Task: estimate the HSE06@PBE result for CdBiS2Cl(001) surface (space group Pnma, No. 62) (12.5 Å slab).
Answer: electron affinity (EA) 3.80 eV

Q: What does MS2 give for the (11-20) surface of GaInAsSb (space group P3m1) (6.6 Å film)?
A: The electron affinity (EA) is 4.37 eV.